* ScSeS (P-1, no. 2), (100) surface, 11.2 Å thick film: HSE06 (remark: doubtful: the k-mesh, or the interpolation on it, may be too coarse) calculated band gap 1.35 eV
* MnAg3Se4 (I-42m, no. 121), (100) surface, 5.8 Å thick film: r²SCAN work function 5.44 eV
* BiTaO4 (Cm, no. 8), (010) surface, 3.9 Å thick film: HSE06 electron affinity 2.90 eV
* NiS6F2 (C2/m, no. 12), O replacing F, 1 of 8 replaced: r²SCAN+rVV10 lattice constant a 7.779 Å, lattice constant b 11.18 Å, lattice constant c 4.049 Å, mean distance from the doped site to its nearest neighbour 1.688 Å, change in volume per atom -0.315 %
* BaN3Cl (P2_1/m, no. 11): LDA (remark: doubtful: it includes the strain energy of another functional's geometry) energy of formation -1.20 eV per atom
* Rb2CdF2Cl2 (I4/mmm, no. 139), (100) surface, 9.1 Å thick film: HISS electron affinity 1.67 eV
* Nb5VW4 (P4/mmm, no. 123), (101) surface, 6.3 Å thick film: r²SCAN+rVV10 density of states within about 0.2 eV of the Fermi level 1.088 states/eV per atom
* Ba2Pt6BGe (R-3m): PBEsol lattice constant a 5.965 Å, lattice constant c 18.39 Å
* PdAgO3 (Cmmm), N substituting for O (3-fold site), 1 in 18: PBEsol density of states within about 0.4 eV of the Fermi level 0.365 states/eV per atom
* LaY2In (I-4m2, no. 119), (100) surface, 4.8 Å thick film: r²SCAN density of states within about 0.2 eV of the Fermi level 1.332 states/eV per atom
* GeO2 (Pnma, no. 62), (100) surface, 9.7 Å thick film: LDA electron affinity 4.58 eV
* Co2Ni3 (I4/mmm, no. 139), (110) surface, 6.9 Å thick film: PBEsol+DMFT largest lasting moment of a d shell in the paramagnet 1.639 μB, largest instantaneous moment of a d shell 1.872 μB
* Mo3N2 (R-3m, no. 166): SevenNet-0 (machine-learned potential) lowest optical phonon at the zone centre (negative if imaginary) 67.71 cm⁻¹
* La3Pt2CuIn3 (P31m, no. 157): PBEsol lattice constant a 7.681 Å, lattice constant c 4.046 Å
* HfZr3CN3 (P4mm, no. 99), neutral Zr antisite on the Hf site, 32-atom cell, chemical potentials of the pure elements: LDA (remark: doubtful: it includes the strain energy of another functional's geometry) defect formation energy -0.02 eV
* TiIrGe (P-6m2, no. 187): HSE06 volume 14.8 Å³ per atom
* Rb2Cu2TiTe4 (C222): HSE06 calculated widest gap near the Fermi level 1.527 eV, calculated gap between filled and empty levels 1.527 eV
* Y8AuGe5 (I-4), Ga substituting for Ge (site 1 of 2), 1 in 10: PET-MAD-S 1.6 (machine-learned potential) substitution energy 1.02 eV
* AgCu2Al4 (R-3m), Hg substituting for Al (next to 12 Al), 1 in 16: LDA (remark: doubtful: it includes the strain energy of another functional's geometry) substitution energy 0.44 eV
* BaInTeO6 (P312, no. 149), (11-20) surface, 5.5 Å thick film: MS0 density of states within about 0.2 eV of the Fermi level 1.193 states/eV per atom
* Ti2WAl (Fm-3m, no. 225), (110) surface, 4.5 Å thick film: EAM (force field) surface energy 1.44 J/m²
* Cu3Si (P63/mmc), (0001) surface, 8.1 Å film: HSEsol (remark: doubtful) work function 4.84 eV
* Cu21Si2Ge (Immm): PET-MAD-S 1.6 (machine-learned potential) energy of formation -0.01 eV per atom
* CoNi2 (Immm), (001) surface, 3.7 Å film: PBEsol+SOC work function 4.62 eV